Calculated properties

r2SCAN+rVV10 run on rutile-type SiO2, (100)-oriented surface, 10.5 Å thick (remark: doubtful: it includes the strain energy of another functional's geometry) finished: surface energy per unit area = 1.68 J/m2; vs experiment: SiO2 (amorphous): mean surface energy 0.259 J/m² (296 K, heat of solution)
EAM (force field) run on ZrTi2 intermetallic (P6/mmm), (10-10)-oriented surface, 16.1 Å thick finished: surface energy per unit area = 1.42 J/m2
PBEsol run on Ga2AsP (Cm), (010) surface, 17.6 Å film finished: surface energy per unit area = 0.70 J/m2
PET-OMat-S (machine-learned potential) run on MgCo2 intermetallic (P6_3/mmc), (10-10)-oriented surface, 8.2 Å thick finished: surface energy per unit area = 1.57 J/m2
PBEsol run on In3GaBi4 intermetallic (I-42m), (001)-oriented surface, 14.7 Å thick finished: surface energy per unit area = 0.28 J/m2
MACE-MPA-0+D3(BJ) (machine-learned potential) run on beryllium magnesium oxide BeMgO2 (P3m1), (11-20)-oriented surface, 9.1 Å thick finished: surface energy per unit area = 0.86 J/m2
PBE run on platinum palladium silicide PtPdSi2 (Pmn2_1), (100)-oriented surface, 3.6 Å thick (remark: doubtful: it includes the strain energy of another functional's geometry) finished: surface energy per unit area = 1.29 J/m2
PET-OMat-S (machine-learned potential) run on zirconium niobium nitride Zr2NbN3 (P-3m1), (10-10)-oriented surface, 8.3 Å thick finished: surface energy per unit area = 2.20 J/m2
SevenNet-l3i5 (machine-learned potential) run on lithium aluminum oxide LiAlO2 (P4_12_12), (001)-oriented surface, 6.3 Å thick finished: surface energy per unit area = 1.56 J/m2
LDA run on indium aluminum nitride InAlN2 (Pmn2_1), (010)-oriented surface, 17.7 Å thick (remark: doubtful: it includes the strain energy of another functional's geometry) finished: surface energy per unit area = 3.74 J/m2
PBEsol run on nickel boride Ni2B (I4/mcm), (101)-oriented surface, 8.0 Å thick finished: surface energy per unit area = 2.68 J/m2
PBE run on In5P2As2Sb (I-4m2), (100) surface, 4.3 Å film (remark: doubtful: it includes the strain energy of another functional's geometry) finished: surface energy per unit area = 0.37 J/m2